DFT results

r2SCAN+D4 gives InAl5PAs5 (space group Cm) (remark: doubtful) a conduction-band effective mass of 0.32 m_e.